First-principles data

Q: What does SevenNet-l3i5 (machine-learned potential) give for CuKCs4O2S (space group P4/mmm)?
A: The frequency of the lowest Γ-point optical mode (negative values denote imaginary frequencies) is -48.37 1/cm.

Task: estimate the r²SCAN result for LaNi2N4 (space group I41/a).
Answer: elastic constant C33 344.1 GPa, elastic constant C44 33.98 GPa, Poisson's ratio (Hill) 0.419, longitudinal sound speed in the polycrystalline material 5.163 km s⁻¹, transverse wave speed cT in a polycrystalline solid 1.932 km s⁻¹ and Debye temperature from elastic constants 288.6 K

Task: estimate the HSE06 result for Pb4SnSe5 (space group R-3m).
Answer: ρ 7.718 g/cm³, average nearest-neighbor distance 3.061 Å, lattice constant a 4.337 Å, unit-cell edge length c 53.19 Å and mean bond length between the Sn site and its 6 nearest neighbours 3.022 Å

Task: estimate the LAK result for Co8WTiTa2 (space group P-4m2).
Answer: magnetic moment per atom 1.28 μB/atom